First-principles data

- a-InGaZnO4 (low density, 5.24 g/cc), H on metal at interstitial H (charge -1): LAK on r2SCAN geometries (remark: such values missed their lab check, which had only other elements; a learned potential made the glass; some sites aren't minima in HSE06; some sites include a lasting rearrangement of the glass; most sites probably have a lower form) absolute ²H quadrupole coupling constant C_Q, averaged over 32 sites 0.062 MHz, ²H nuclear quadrupole coupling constant C_Q (absolute value, minimum over 32 sites) 0.029 MHz, highest absolute value of C_Q(²H) across 32 sites 0.089 MHz, 1σ width of the distribution of ²H quadrupolar coupling (C_Q) magnitudes over 32 sites 0.015 MHz, size of the quadrupole coupling C_Q of ²H (mean over the 6 sites where it's bonded to 1 Ga) 0.075 MHz, size of the quadrupole coupling C_Q of ²H (mean over the 5 sites where it's bonded to 1 In) 0.054 MHz
- amorphous 1:3:6 indium-gallium-zinc oxide, hydroxyl's H at interstitial H (charge -1; with two electrons trapped on metals): DFT (r2SCAN) (remark: such values missed their lab check, which had only other elements; a learned potential made the glass; some sites may ionize in a larger cell; some sites include a lasting rearrangement of the glass; most sites are probably less stable than at charge +1) absolute ²H quadrupole coupling constant C_Q, averaged over 16 sites 0.247 MHz, ²H nuclear quadrupole coupling constant C_Q (absolute value, minimum over 16 sites) 0.185 MHz, highest absolute value of C_Q(²H) across 16 sites 0.302 MHz, 1σ width of the distribution of ²H quadrupolar coupling (C_Q) magnitudes over 16 sites 0.037 MHz, absolute ²H quadrupole coupling constant C_Q, averaged over the 6 sites where the attached O is coordinated by 1 Ga and 2 Zn 0.239 MHz, size of the quadrupole coupling C_Q of ²H (mean over the 3 sites where its O is bonded to 2 Zn) 0.247 MHz
- amorphous In-Zn oxide (In:Zn = 1:3), H on metal at an O vacancy holding two H (charge +2): DFT (r2SCAN) (remark: such values missed their lab check, which had only other elements; a learned potential made the glass) absolute ²H quadrupole coupling constant C_Q, averaged over 4 sites 0.045 MHz, ²H nuclear quadrupole coupling constant C_Q (absolute value, minimum over 4 sites) 0.038 MHz, highest absolute value of C_Q(²H) across 4 sites 0.052 MHz, 1σ width of the distribution of ²H quadrupolar coupling (C_Q) magnitudes over 4 sites 0.006 MHz
- amorphous 1:3:2 indium-gallium-zinc oxide, H on metal at an O vacancy holding one H (charge +1): LAK on r2SCAN geometries (remark: such values missed their lab check, which had only other elements; a learned potential made the glass) absolute ²H quadrupole coupling constant C_Q, averaged over 17 sites 0.064 MHz, ²H nuclear quadrupole coupling constant C_Q (absolute value, minimum over 17 sites) 0.033 MHz, highest absolute value of C_Q(²H) across 17 sites 0.093 MHz, 1σ width of the distribution of ²H quadrupolar coupling (C_Q) magnitudes over 17 sites 0.015 MHz, size of the quadrupole coupling C_Q of ²H (mean over the 4 sites where it's bonded to 2 Ga) 0.068 MHz, size of the quadrupole coupling C_Q of ²H (mean over the 4 sites where it's bonded to 1 Ga and 1 Zn) 0.079 MHz
- amorphous indium-zinc oxide (1:5 In:Zn), hydroxyl's H at interstitial H (charge -1; with two electrons trapped on metals): LAK on r2SCAN geometries (remark: such values missed their lab check, which had only other elements; a learned potential made the glass; most sites may ionize in a larger cell; some sites include a lasting rearrangement of the glass; most sites are probably less stable than at charge +1) absolute ²H quadrupole coupling constant C_Q, averaged over 8 sites 0.220 MHz, ²H nuclear quadrupole coupling constant C_Q (absolute value, minimum over 8 sites) 0.140 MHz, highest absolute value of C_Q(²H) across 8 sites 0.301 MHz, 1σ width of the distribution of ²H quadrupolar coupling (C_Q) magnitudes over 8 sites 0.062 MHz, absolute ²H quadrupole coupling constant C_Q, averaged over the 3 sites where the attached O is coordinated by 1 In and 2 Zn 0.228 MHz, size of the quadrupole coupling C_Q of ²H (mean over the 3 sites where its O is bonded to 3 Zn) 0.192 MHz
- amorphous indium-gallium oxide (3:1 In:Ga), hydroxyl's H at an O vacancy holding two H (charge +2): DFT (r2SCAN) (remark: such values missed their lab check, which had only other elements; a learned potential made the glass; some sites include a lasting rearrangement of the glass) absolute ²H quadrupole coupling constant C_Q, averaged over 4 sites 0.241 MHz, ²H nuclear quadrupole coupling constant C_Q (absolute value, minimum over 4 sites) 0.202 MHz, highest absolute value of C_Q(²H) across 4 sites 0.288 MHz, 1σ width of the distribution of ²H quadrupolar coupling (C_Q) magnitudes over 4 sites 0.039 MHz
- amorphous 2:2:1 indium-gallium-zinc oxide, H on metal at interstitial H (charge -1): HSE06 on r2SCAN geometries (remark: such values missed their lab check, which had only other elements; a learned potential made the glass; some sites aren't minima in HSE06; some sites include a lasting rearrangement of the glass; most sites probably have a lower form) absolute ²H quadrupole coupling constant C_Q, averaged over 32 sites 0.057 MHz, ²H nuclear quadrupole coupling constant C_Q (absolute value, minimum over 32 sites) 0.015 MHz, highest absolute value of C_Q(²H) across 32 sites 0.088 MHz, 1σ width of the distribution of ²H quadrupolar coupling (C_Q) magnitudes over 32 sites 0.017 MHz, size of the quadrupole coupling C_Q of ²H (mean over the 4 sites where it's bonded to 1 Ga) 0.076 MHz, size of the quadrupole coupling C_Q of ²H (mean over the 3 sites where it's bonded to 1 Ga and 1 Zn) 0.059 MHz
- amorphous 2:1:1 indium-gallium-zinc oxide, hydroxyl's H at an O vacancy holding two H (charge +2): HSE06 on r2SCAN geometries (remark: such values missed their lab check, which had only other elements; a learned potential made the glass; some sites include a lasting rearrangement of the glass) absolute ²H quadrupole coupling constant C_Q, averaged over 7 sites 0.235 MHz, ²H nuclear quadrupole coupling constant C_Q (absolute value, minimum over 7 sites) 0.177 MHz, highest absolute value of C_Q(²H) across 7 sites 0.292 MHz, 1σ width of the distribution of ²H quadrupolar coupling (C_Q) magnitudes over 7 sites 0.043 MHz
- amorphous 5:1:3 indium-gallium-zinc oxide, H on metal at an O vacancy holding one H (charge +1): LAK on r2SCAN geometries (remark: such values missed their lab check, which had only other elements; a learned potential made the glass; some sites aren't minima in HSE06; some sites include a lasting rearrangement of the glass) absolute ²H quadrupole coupling constant C_Q, averaged over 12 sites 0.055 MHz, ²H nuclear quadrupole coupling constant C_Q (absolute value, minimum over 12 sites) 0.040 MHz, highest absolute value of C_Q(²H) across 12 sites 0.068 MHz, 1σ width of the distribution of ²H quadrupolar coupling (C_Q) magnitudes over 12 sites 0.009 MHz
- amorphous In-Zn oxide (In:Zn = 1:1), hydroxyl's H at an O vacancy holding two H (charge +2): HSE06 on r2SCAN geometries (remark: such values missed their lab check, which had only other elements; a learned potential made the glass; some sites aren't minima in HSE06) absolute ²H quadrupole coupling constant C_Q, averaged over 4 sites 0.225 MHz, ²H nuclear quadrupole coupling constant C_Q (absolute value, minimum over 4 sites) 0.166 MHz, highest absolute value of C_Q(²H) across 4 sites 0.265 MHz, 1σ width of the distribution of ²H quadrupolar coupling (C_Q) magnitudes over 4 sites 0.043 MHz
- amorphous In-Ga-Zn oxide (In:Ga:Zn = 2:1:3), H on metal at interstitial H (charge -1): HSE06 on r2SCAN geometries (remark: such values missed their lab check, which had only other elements; a learned potential made the glass; some sites aren't minima in HSE06; some sites include a lasting rearrangement of the glass; most sites probably have a lower form) absolute ²H quadrupole coupling constant C_Q, averaged over 8 sites 0.067 MHz, ²H nuclear quadrupole coupling constant C_Q (absolute value, minimum over 8 sites) 0.045 MHz, highest absolute value of C_Q(²H) across 8 sites 0.093 MHz, 1σ width of the distribution of ²H quadrupolar coupling (C_Q) magnitudes over 8 sites 0.017 MHz